Calculated properties

According to HSE06, Hg1 Mg3 Mn2 Te6 [P3m1, No. 156] (remark: not the ground state; without LO-TO splitting) has a highest phonon wavenumber at q = 0 (without LO–TO splitting) of 276 1/cm.
At the PET-OMat-S (machine-learned potential) level, Ga1 In3 S3 Se1 [Pm, No. 6] (-2% (001) biaxial strain) (remark: without LO-TO splitting) shows a highest phonon wavenumber at q = 0 (without LO–TO splitting) of 327 1/cm.